First-principles data

At the PBE level, LiCoO2 in P4/mmm shows a cell length a of 2.943 Å, a c of 3.777 Å, a D_calc of 4.970 g/cc, a mean nearest-neighbour distance of 1.888 Å and a minimum distance between any two atoms of 1.888 Å. When LiCoO2 (α-NaFeO2 type, R-3m) is measured, the density is 5.1 g/cm³ (theoretical (X-ray) density).

According to PBE, ZrTiO4 in Pc has a cell length a of 4.997 Å, a cell length b of 4.998 Å, a c of 5.413 Å, a D_calc of 5.020 g/cc, a mean nearest-neighbour distance of 1.922 Å and an interaxial angle β in the conventional cell of 96.33 °. In the lab, ZrTiO4 (orthorhombic, Pbcn) shows a density of 5.15 g/cm³ (theoretical density from unit cell).

According to PBE, Pb6S7Sn in R-3m has a cell length a of 4.230 Å and a c of 72.53 Å.

According to PBE+D3(BJ), Bi2Te3 in R-3m has a cell length a of 4.387 Å, a c of 30.27 Å, a D_calc of 7.904 g/cc, a mean nearest-neighbour distance of 3.103 Å and a mean spacing of neighbouring layers of 10.09 Å. As measured, Bi2Te3 (R-3m) has a = 4.35 Å and a density of 7.73 g/cm³ (298 K).

At the LDA level, bcc Nb shows a cell length a of 3.249 Å. In the lab, it shows a = 3.302 Å.

At the PBE level, a Bi substitutional on Te (BiTe) in zinc-blende HgTe (6.25% Bi) shows a cell length a of 6.664 Å, an avg. dopant–NN distance (4 neighbors) of 2.862 Å and a lattice volume change on a per-atom basis of 0.316 %.

According to PBEsol, a Bi substitutional on Sn (BiSn) in O4SeSn in Pnma (1 in 4) has a cell length a of 8.440 Å, a cell length b of 5.977 Å, a c of 7.215 Å, an avg. dopant–NN distance (4 neighbors) of 2.347 Å and a lattice volume change on a per-atom basis of -2.118 %.

According to rev-vdW-DF2, a Bi substitutional on Mo (BiMo) in MoSeTe3W in P3m1 (1 in 4) has a cell length a of 3.563 Å, a c of 13.77 Å, an avg. dopant–NN distance (6 neighbors) of 2.934 Å and a lattice volume change on a per-atom basis of 4.649 %.

According to PBEsol, a N substitutional on C (NC) (next to 2 Si and 2 Sn) in C4Si3Sn in Amm2 (1 in 16) has a cell length a of 3.184 Å, a cell length b of 6.405 Å, a c of 9.069 Å, an avg. dopant–NN distance (4 neighbors) of 1.980 Å and a lattice volume change on a per-atom basis of -0.736 %.

According to rVV10, GeBi2Te4 in R3m has a cell length a of 4.423 Å, a c of 42.32 Å, a D_calc of 6.956 g/cc, a mean nearest-neighbour distance of 3.076 Å and a mean spacing of neighbouring layers of 14.11 Å. Measurements on GeBi2Te4 (hexagonal, R-3m) find a density of 7.54 g/cm³.

According to PBEsol, a sheet of HfTaS2Te2 has a cell length a of 3.533 Å, a cell length b of 6.217 Å and a separation of the outermost nuclei along the surface normal of 3.877 Å.

At the PBEsol level, L12 Al3Hf in Pm-3m shows a cell length a of 4.056 Å, a D_calc of 6.457 g/cc, a mean nearest-neighbour distance of 2.868 Å and a minimum distance between any two atoms of 2.868 Å. Experiment gives Al3Hf (I4/mmm) a density of 6.31 g/cm³ (X-ray).